Calculated properties

Within r2SCAN, the (10-10) face of C14 Ni3SiW2 is found to have a surface energy of 3.08 J/m².
Within r2SCAN, the (100) surface of Ra2CuScO4 [P4/mmm] is found to have a surface energy of 0.92 J/m².